Simulation summary

Compound; System; Method; Remark; log10 of the prefactor of molecular desorption in s⁻¹ at 250 °C; log10 of the rate constant for non-dissociative desorption in s⁻¹ at 150 °C; log10 of the rate constant for non-dissociative desorption in s⁻¹ at 250 °C; log10 of the rate constant for non-dissociative desorption in s⁻¹ at 350 °C; log10 of the rate constant for non-dissociative desorption in s⁻¹ at 450 °C
amorphous TiO2 with 4.1 OH per nm², carrying the product of O-H* + MoOCl4 → O-MoOCl3* + HCl; H2 adsorbed, 1.46 nm² cell; transition-state theory on r2SCAN+rVV10; "not checked against measurements; one patch of a glass that a learned potential made"; 12.5; 12.7; 12.7; 12.6; 12.6